AuScCl4 (space group C2/m, No. 12) by HSE06 => theoretical band gap 2.38 eV